First-principles data

Q: What does HSEsol give for a film with its surfaces parallel to the (11-20) planes of LaCuO2 (approximately 8 Å thick)?
A: The ionisation energy is 4.92 eV.

Q: What does rev-vdW-DF2 give for the (11-20) surface of GaAl2PAs2 in P3m1 (4.0 Å film)?
A: The ionisation energy is 5.78 eV.

Q: What does r²SCAN give for a sheet of CdTeMoO6 in P-421m (2 layers)?
A: The ionisation energy is 8.39 eV.

Q: What does HSE give for a sheet of Sn2SSe?
A: The ionisation energy is 4.58 eV.

Task: estimate the PBE+D3 result for ordered Ge0.5Si0.5O2(010) surface in Pc (10.2-Å-thick slab).
Answer: ionisation energy 7.98 eV

Task: estimate the HSE result for a 2D slab of As2Se3 in R-3m (2-layer slab).
Answer: ionisation energy 5.37 eV

Task: estimate the GGA-PBE result for a (110) slab of sellaite (MgF2) (9.8-Å-thick slab).
Answer: ionisation energy 8.75 eV

Q: What does r²SCAN give for a 2D slab of WSSe in P3m1 (1 monolayer) (remark: doubtful)?
A: The ionisation energy is 5.94 eV.